Computed values

DFT (PBE) gives Ga2In2Sb3P (space group No. 160) (+4.5% uniaxial strain along [11-20], other dimensions held) a σ_uniaxial (tensile > 0) of 2.958 GPa.

DFT (r2SCAN) predicts that O3-type CoNaO2 (+2.4% uniaxial strain along [1-100], other dimensions held) has a σ_uniaxial (tensile > 0) of 8.248 GPa.

DFT (PBE) predicts that BiSb (space group No. 11) (-3% uniaxial strain along [001], other dimensions held) has a σ_uniaxial (tensile > 0) of -3.204 GPa.

DFT (PBE) predicts that chalcopyrite InCuSe2 (space group No. 122) (-1% uniaxial strain along [001]) (remark: doubtful) has a σ_uniaxial (tensile > 0) of -0.486 GPa.

PBE+D3 predicts that SnCs4PI3 (space group No. 187) (+1.5% uniaxial strain along [0001]) has a σ_uniaxial (tensile > 0) of 0.639 GPa.

DFT (PBE) gives MgPd3 (space group Cmmm) (-3.6% uniaxial strain along [001], other dimensions held) a σ_uniaxial (tensile > 0) of -7.427 GPa.

DFT (PBEsol) gives ZrCu2P2 (space group No. 164) (+2.4% uniaxial strain along [0001], other dimensions held) (remark: doubtful) a σ_uniaxial (tensile > 0) of 5.818 GPa.

DFT (PBE) gives AlIn2Cu3O6 (space group No. 12) (+4.5% uniaxial strain along [001], other dimensions held) a σ_uniaxial (tensile > 0) of 10.31 GPa.